First-principles data

| crystal | system | theory | remark | minimum Al–O bond length [Å] | maximum Al–O bond length [Å] |
|---|---|---|---|---|---|
| Al$_2$O$_3$(1$\bar{1}$02) (α phase, hydroxylated, terminal OH: 4.1 nm⁻², bridging OH: 4.1 nm⁻²) | surface Al atom (bonded to 6 O; 1.7 Å below the adsorbate-free surface's top heavy atom) beside reacted HCl (split into Cl (on Al) and H (on O)), adsorbed at a surface density of 0.82 × 10¹⁴ per cm² | r²SCAN+rVV10 | other products may be lower | 1.78 | 1.99 |